DFT results

r2SCAN meta-GGA run on trigonal GdZnAlGe2 (space group P3m1, #156) finished: volume = 20.7 Å³ per atom
r²SCAN+U+rVV10 run on triclinic Cu3MgV4O14 (space group P1, #1) finished: volume = 13.1 Å³ per atom
r²SCAN+rVV10 run on SnSe3 (space group P21/m) finished: density = 5.37 g/cm³, energy above competing phases = 148 meV/atom, cohesive energy = 3.05 eV/atom, states at Fermi level = 0.11 per eV per atom
DD-r²SCANH with spin-orbit coupling run on YIn(PO4)2 (space group I-4m2) finished: calculated band gap = 7.14 eV
r2SCAN meta-GGA run on orthorhombic ThMoC2 (space group Pnma, #62) finished: bulk modulus = 221 GPa
r2SCAN meta-GGA run on hexagonal Cu6ZnSi (space group P-6m2, #187), (0001) surface plane finished: surface energy = 1.31 J/m²
r2SCAN meta-GGA run on hexagonal Mn6Si2B (space group P-62m, #189) finished: bulk modulus = 133 GPa
r²SCAN+rVV10 run on zinc blende GaBi finished: bulk modulus = 45 GPa
r2SCAN meta-GGA run on MnNiSi2 (space group P21/m) finished: volume = 12.5 Å³ per atom
r2SCAN meta-GGA run on tetragonal CdIn2GeAs4 (space group I-42m, #121) finished: net magnetic moment = 0.00 μB per atom
HSE06 hybrid DFT run on monoclinic BaSiO3 (space group P2_1/c, #14) finished: calculated band gap = 6.49 eV
r²SCAN+U run on cubic BiCu7O12 (space group Im-3, #204) finished: bulk modulus = 201 GPa